Computed values

| formula | space group | system | method | remark | result |
|---|---|---|---|---|---|
| Hg1 Mn4 S4 Te1 | Cm | cell parameters taken from Cd4HgS4Te | r2SCAN meta-GGA | - | largest atomic spin magnetic moment 4.520 Bohr magnetons |
| silver cobalt tin sulfide (Ag2CoSnS4) | I-4 | biaxial ε∥ = -1%, (001) plane | DFT (PBEsol) | - | largest atomic spin magnetic moment 1.891 Bohr magnetons; energy relative to the unstrained structure 0.768 meV per atom; direction-averaged in-plane stress σip (positive for tension) -0.579 GPa |
| sodium nickel tin oxide (Na2NiSnO4) | P2/m | up-up-down spin configuration | DFT (PBEsol) | - | largest atomic spin magnetic moment 1.521 Bohr magnetons; energy relative to the FM-initialized state -10.01 meV per Ni atom |
| cesium vanadium selenide (CsVSe2) | C2/c | ↑↓↑↓ spin stacking of (010) planes | HSE06 hybrid DFT | doubtful: a missing or small moment may come from starting with too little spin, or none | largest atomic spin magnetic moment 0.000 Bohr magnetons |
| rubidium magnesium manganese fluoride (Rb2MgMnF6) | Fm-3m | ↑↓↑↓ spin stacking of (001) planes | HSE06 hybrid DFT | - | largest atomic spin magnetic moment 4.647 Bohr magnetons |
| sodium cobalt rhodium fluoride (NaCoRhF6) | P312 | cell parameters taken from AgCoRhF6 | r2SCAN meta-GGA | - | largest atomic spin magnetic moment 2.762 Bohr magnetons; optical transition energy (median) 7.948 eV |
| iron niobium fluoride (FeNbF6) | Fm-3m | at p = 4.5 GPa | r2SCAN meta-GGA | - | largest atomic spin magnetic moment 3.684 Bohr magnetons |
| N2 Ni1 O1 Sr3 | P4/mmm | biaxial ε∥ = -0.75%, (001) plane | EV93 | - | largest atomic spin magnetic moment 1.014 Bohr magnetons |
| rubidium nickel oxide (Rb3NiO2) | P42/mnm | ↑↓↑↓ spin stacking of (001) planes | MS-B86bl | - | largest atomic spin magnetic moment 0.826 Bohr magnetons |
| calcium rhenium fluoride (CaReF6) | R-3m | - | HSE06 hybrid DFT | - | largest atomic spin magnetic moment 1.788 Bohr magnetons |
| scandium cobalt carbide (ScCoC) | P42/mmc | in the ferromagnetic phase | WC | doubtful | largest atomic spin magnetic moment 0.288 Bohr magnetons |
| thulium palladium platinum phosphide (Tm2PdPtP2) | P-4m2 | - | HSE06 hybrid DFT | - | largest atomic spin magnetic moment 2.005 Bohr magnetons |
| Cu4P2O9 | Pnma | on the lattice of Ni4P2O9 | DFT (PBEsol) | - | largest atomic spin magnetic moment 0.560 Bohr magnetons |
| neptunium iodide (NpI3) | P63/m | - | r²SCAN+SOC | not the ground state | largest atomic spin magnetic moment 3.867 Bohr magnetons; largest absolute orbital contribution to an atom's magnetic moment 1.063 Bohr magnetons |
| titanium niobium fluoride (TiNbF6) | Fm-3m | - | DFT (PBEsol) | doubtful: a missing or small moment may come from starting with too little spin, or none | largest atomic spin magnetic moment 0.550 Bohr magnetons |
| lithium indium nickel fluoride (Li2InNiF8) | Cmmm | at p = 3 GPa | HSE06 hybrid DFT | - | largest atomic spin magnetic moment 0.896 Bohr magnetons |